| Compound | Symmetry | Theory | Remark | Speed of sound (shear waves, polycrystal) [km/s] | θD^el [K] |
|---|---|---|---|---|---|
| trigonal intermetallic Zr2TiOs3 | #164 | PET-OMAD-S (machine-learned potential) | - | 2.660 | 349.4 |
| CsSiH3 | P21/m | GGA-PBEsol | - | 1.415 | 174.0 |
| tetragonal ordered AlP0.8As0.2 | #82 | GGA-PBEsol | - | 4.093 | 492.6 |
| monoclinic Au2CdSiSeS2Te | #8 | GGA-PBEsol | doubtful: it relaxed to a cell whose proportions differ from the given one's by over 8% | 1.431 | 167.3 |
| monoclinic lead tungsten oxide (Pb2WO5) | #15 | HSE06 hybrid DFT | - | 1.886 | 253.9 |
| tetragonal intermetallic ZnCo2In | #123 | GGA-PBEsol | - | 2.868 | 405.9 |
| orthorhombic calcium magnesium cadmium oxide (CaMg2CdO4) | #65 | SG4 | - | 4.024 | 588.0 |
| monoclinic calcium hafnium zirconium antimonide (Ca3HfZr2Sb6) | #8 | PET-MAD-S 1.6 (machine-learned potential) | - | 2.304 | 249.8 |
| BaSr2Ca2O5 | C2/m | rigid-ion Morse (force field) | - | 3.043 | 398.1 |
| tetragonal intermetallic Nb3ZnPt4 | #139 | PET-OMat-S (machine-learned potential) | - | 2.352 | 310.3 |
| monoclinic BaAg2SiSTe3 | #8 | GGA-PBEsol | - | 1.306 | 142.7 |
| B4P2AsSb | P-4m2 | GGA-PBEsol | - | 5.209 | 716.8 |
| monoclinic CsSnCl2Br | #8 | SOGGA | - | 1.149 | 117.2 |
| monoclinic rubidium sodium cerium sulfide (RbNa2Ce3S6) | #12 | PET-OMat-S (machine-learned potential) | - | 2.355 | 258.9 |
| rhombohedral barium strontium calcium arsenide (BaSr2Ca3As6) | #155 | DFT-LDA | - | 2.529 | 276.6 |
| monoclinic ZnIn2SeS3 | #8 | GGA-PBEsol | - | 2.090 | 238.9 |
| Mg2HgZnTe2Se2 | Pmm2 | DFT-LDA | - | 1.736 | 191.7 |
| monoclinic ordered Sr2TeBr1.5Cl0.5 | #8 | HSE06+D3(BJ) | - | 1.793 | 186.2 |
| tetragonal barium radium telluride (BaRaTe6) | #81 | PET-MAD-S 1.6 (machine-learned potential) | - | 1.546 | 152.8 |
| monoclinic lutetium tantalum bismuth oxide (Lu2TaBiO8) | #5 | GGA-PBEsol | - | 2.312 | 336.3 |
| triclinic intermetallic HfNb3PdIn | #1 | r2SCAN meta-GGA | - | 2.067 | 262.7 |
| monoclinic SnPtS3Se | #12 | GGA-PBEsol | - | 2.120 | 247.5 |
| orthorhombic scandium cobalt nickel boride (Sc2CoNi5B4) | #65 | GGA-PBEsol | - | 4.423 | 676.4 |
| monoclinic ordered Cs0.5Rb0.5LiSnS2 | #8 | r2SCAN meta-GGA | - | 1.555 | 168.9 |
| SrBaO4 | C2/m | GGA-PBEsol | - | 2.762 | 373.0 |
| monoclinic intermetallic NbAg3Au | #8 | PET-OMat-S (machine-learned potential) | - | 1.633 | 210.4 |
| monoclinic hafnium tantalum tungsten carbide (HfTaW4C4) | #10 | PET-OMat-S (machine-learned potential) | - | 2.578 | 373.4 |
| tetragonal intermetallic Ba2Ca6Zn3Ag | #107 | PET-OMAD-S (machine-learned potential) | - | 1.993 | 207.7 |
| monoclinic ordered SrPtSi1.5Ge1.5 | #5 | SevenNet-l3i5 (machine-learned potential) | - | 1.815 | 224.1 |
| monoclinic ordered Cd0.2Mg0.2Zn0.6S0.2Te0.8 | #8 | MACE-MPA-0 (machine-learned potential) | - | 1.931 | 207.4 |
| monoclinic barium manganese hydride (Ba2MnH7) | #8 | r2SCAN meta-GGA | - | 1.774 | 251.3 |
| orthorhombic intermetallic TiAuZnSn | #47 | HSE06 hybrid DFT | - | 2.227 | 285.8 |